| Crystal | Space group | Case | Theory | Remark | Result | experiment |
|---|---|---|---|---|---|---|
| CdI2-type MgI$_{2}$ | - | -1.2% equibiaxial strain in (0001) | LDA | - | electron band mass 0.44 m₀ | - |
| FeIr | R$\bar{3}$m | -3% equibiaxial strain in (0001) | PBEsol | - | volume per atom 12 Å3/atom | - |
| Mn$_{2}$PCl | P3m1 | spins antiparallel between neighbouring (0001) planes | RPBE+U | - | DOS within ~0.2 eV of E$_{F}$ 0.615 states/eV per atom; avg. Fermi velocity v$_{F}$ 2.093 10⁵ m/s; spin polarization around the Fermi energy 29.71 %; max. atomic spin moment m$_{s}$ 4.141 μ_B | - |
| B3 HfN | - | - | WC | - | electronic DOS g(E$_{F}$) 0.321 states/eV per atom | - |
| Fe$_{6}$ZnSi | P2/m | - | MACE-MPA-0 (machine-learned potential) | - | heat of formation 0.0 eV per atom | - |
| trigonal Te | P3221 | -1.5% uniaxial strain along [1-100] | LDA | - | frequency of the lowest Γ-point optical mode (negative values denote imaginary frequencies) 77.53 cm^-1 | - |
| FePtCo | Imm2 | - | PBE+rVV10L | doubtful: it includes the strain energy of another functional's geometry | heat of formation -0.1 eV per atom | - |
| AgPd$_{2}$AuIn$_{2}$ | P3m1 | -0.8% equibiaxial strain in (11$\bar{2}$0) | PET-OMAD-S (machine-learned potential) | - | ΔE vs. the undeformed cell 1.295 meV per atom; average in-plane stress (σ$_{xx}$ + σ$_{yy}$)/2 (tensile > 0) -1.565 GPa | - |
| Ni$_{2}$GeSi | Pmn2$_{1}$ | - | PW91 | - | volume per atom 13 Å3/atom | - |
| VNbSiN | R3m | at 3 gigapascals | rSCAN | - | DOS within ~0.2 eV of E$_{F}$ 0.911 states/eV per atom; avg. Fermi velocity v$_{F}$ 3.048 10⁵ m/s | - |
| Cu$_{4}$InGa$_{3}$O$_{8}$ | P$\bar{3}$m1 | - | MACE-MPA-0 (machine-learned potential) | - | heat of formation -1.4 eV per atom | - |
| GeTi$_{2}$SnO$_{6}$ | Fm$\bar{3}$m | - | SevenNet-l3i5 (machine-learned potential) | - | heat of formation -2.1 eV per atom | - |
| Hf$_{4}$NbN$_{5}$ | I4/mmm | +2.4% equibiaxial strain in (100), other strain components zero | PET-OMat-S (machine-learned potential) | - | ΔE vs. the undeformed cell 23.49 meV per atom; average in-plane stress (σ$_{xx}$ + σ$_{yy}$)/2 (tensile > 0) 12.82 GPa | - |
| anatase TiO2 | I41/amd | - | PBEsol | - | frequency of the lowest Γ-point optical mode (negative values denote imaginary frequencies) 139.7 cm^-1; direction-averaged optical dielectric constant 6.716; n$_{avg}$ (long-wavelength limit, mean over directions) 2.591; birefringence Δn (n$_{e}$ − n$_{o}$) -0.113 | electronic permittivity = 6.25 (anatase, at 600 nm), refractive index = 2.554 (anatase, at 589 nm), size of the birefringence = 0.073 (anatase, at 589 nm) |
| In$_{4}$Al$_{2}$N$_{3}$Sb$_{3}$ | Cm | - | r2SCAN | - | volumetric mass density 5.628 g/cm^3; mean nearest-neighbour distance 2.248 angstrom; unit cell dimension a 14.67 angstrom; lattice parameter b 3.289 angstrom; c-axis length 11.29 angstrom; lattice angle β of the conventional cell 94.18 ° | - |
| RuFe | Cm | - | PBEsol | doubtful | heat of formation 0.2 eV per atom | - |
| Ge3SiO8 | C2 | -1.6% biaxial strain in the (010) plane | PET-MAD-S 1.6+D3(BJ) (machine-learned potential) | - | ΔE vs. the undeformed cell 1.074 meV per atom; average in-plane stress (σ$_{xx}$ + σ$_{yy}$)/2 (tensile > 0) -0.766 GPa | - |
| MgS2 | P63/mmc | - | r2SCAN | - | static relative permittivity 8 | - |
| Sc$_{4}$Mn$_{7}$Al | P$\bar{3}$m1 | - | SCAN | - | DOS within ~0.4 eV of E$_{F}$ 1.031 states/eV per atom | - |
| GaAlBi$_{2}$ | R3m | - | PBE+D3 | doubtful | DOS within ~0.2 eV of E$_{F}$ 0.051 states/eV per atom | - |
| Cd$_{3}$HgZn$_{2}$S$_{6}$ | Cm | - | r2SCAN | - | electron band mass 0.15 m₀ | - |
| Cr1 O6 Rb1 V1 | Imma | external pressure of 2 GPa | LDA | - | directional harmonic mean hole mass ⟨1/m$_{h}$*⟩⁻¹ 0.878 m₀ | - |
| Co$_{5}$Pd$_{3}$ | P$\bar{6}$m2 | +1% strain along [0001], no Poisson relaxation | PBE | - | magnetic moment per atom 1.2 μB per atom | - |
| TiSiN2O | Cc | - | SevenNet-l3i5 (machine-learned potential) | - | Hill-averaged shear modulus G$_{H}$ 42.53 GPa; Hill Young's modulus E$_{H}$ 113.7 GPa; ν$_{H}$ 0.337; polycrystalline P-wave velocity 7.912 km s⁻¹; speed of sound (shear waves, polycrystal) 3.924 km s⁻¹; Debye temperature from elastic wave velocities 538.6 K | - |
| OsFeNi$_{6}$ | C2/m | +3% equibiaxial strain in (001) | PBE | - | DOS within ~0.2 eV of E$_{F}$ 1.202 states/eV per atom; spin polarization around the Fermi energy -16.51 %; max. atomic spin moment m$_{s}$ 2.963 μ_B; ΔE vs. the undeformed cell 19.57 meV per atom; average in-plane stress (σ$_{xx}$ + σ$_{yy}$)/2 (tensile > 0) 8.604 GPa | - |
| AuBe | P213 | - | PBEsol | - | heat of formation -0.2 eV per atom | - |
| Bi$_{2}$RuFeO$_{6}$ | R3 | under +4.5% shear between [1$\bar{1}$00] and [0001] | PET-OMat-S (machine-learned potential) | - | ΔE vs. the undeformed cell 2.992 meV per atom; shear stress 1.642 GPa | - |
| Mn2SSe | P-6m2 | +2% uniaxial strain along [1-100] | HSE03 | - | max. atomic spin moment m$_{s}$ 4.286 μ_B | - |
| Ga2TeSe | P-6m2 | -1% uniaxial strain along [1-100] | PBE+D3(BJ) | - | strain averaged over the two transverse directions 0.248 % | - |
| Al$_{4}$TeSe$_{2}$S | P3m1 | under +2.25% shear between [1$\bar{1}$00] and [0001] | PET-OMAD-S+D3(BJ) (machine-learned potential) | without LO-TO splitting | highest Γ-point phonon frequency 459 cm^-1 | - |
| tetragonal NaTaO3 | P4/mbm | - | PBE | - | electron band mass 0.43 m₀ | - |
| Li$_{2}$Au$_{3}$H$_{6}$ | C2/m | - | PBE | - | volumetric mass density 7.364 g/cm^3; mean nearest-neighbour distance 1.752 angstrom; unit cell dimension a 5.400 angstrom; lattice parameter b 5.123 angstrom; c-axis length 10.31 angstrom; lattice angle β of the conventional cell 105.0 ° | - |